Computed values

Na4LiCe3O8 [R-3m]
functional: r²SCAN+U
E_form: -2.76 eV atom⁻¹

ScCrAs2 [R-3m]
functional: DFT-r2SCAN
E_form: -0.94 eV atom⁻¹

La2CuAg3 [Pmm2]
functional: DFT-r2SCAN
E_form: -0.25 eV atom⁻¹

NbNi5Zn4 [P4/mmm]
functional: DFT-r2SCAN
E_form: -0.24 eV atom⁻¹

Bi2Sn5S8 [P-3m1]
functional: r²SCAN+rVV10
E_form: -0.43 eV atom⁻¹

CuCrF5 [C2/c]
functional: r²SCAN+U
E_form: -2.49 eV atom⁻¹

Sc3Rh4Ge [P4/mmm]
functional: DFT-r2SCAN
E_form: -0.96 eV atom⁻¹

Lu4PdGa12 [Im-3m]
functional: DFT-r2SCAN
E_form: -0.58 eV atom⁻¹

Ba2AgGa4Sn3 [P-4m2]
functional: DFT-r2SCAN
E_form: -0.41 eV atom⁻¹

WTe2 [C2/m]
functional: r²SCAN+rVV10
E_form: -0.11 eV atom⁻¹
experiment: WTe2 (Pmn21): formation enthalpy = -38 kJ/mol (single crystal, 298.15 K, fluorine combustion calorimetry)

C14H14N4O4 [P-1]
functional: r²SCAN+rVV10
E_form: -0.22 eV atom⁻¹

AlAm3S6 [Cmc2_1]
functional: DFT-r2SCAN
E_form: -1.82 eV atom⁻¹

BiGa2RuO8 [Cmmm]
functional: DFT-r2SCAN
E_form: -1.41 eV atom⁻¹

ordered W0.5Mo0.5Ni3 [Pmm2]
functional: DFT-r2SCAN
E_form: -0.06 eV atom⁻¹

La4GeBi2Se [P2/m]
functional: r²SCAN+rVV10
E_form: -1.47 eV atom⁻¹

Ce2MgSi2 [P4/mbm]
functional: DFT-r2SCAN
E_form: -0.67 eV atom⁻¹

Rb4As2S5 [Cm]
functional: r²SCAN+rVV10
E_form: -0.98 eV atom⁻¹

CuMo6Se6 [C2/m]
functional: r²SCAN+rVV10
E_form: -0.44 eV atom⁻¹

KBa2WO6 [P2_1/c]
functional: DFT-r2SCAN
E_form: -2.52 eV atom⁻¹

CaPbLa2O6 [R3]
functional: DFT-r2SCAN
E_form: -2.81 eV atom⁻¹

K3ZnF6 [P-1]
functional: DFT-r2SCAN
E_form: -2.62 eV atom⁻¹

Ca2Zn3Al5 [P-4m2]
functional: DFT-r2SCAN
E_form: -0.28 eV atom⁻¹

Ba2Zn4Ga3Al [P-4m2]
functional: DFT-r2SCAN
E_form: -0.35 eV atom⁻¹

Ba5InGa5 [P-6m2]
functional: DFT-r2SCAN
E_form: -0.52 eV atom⁻¹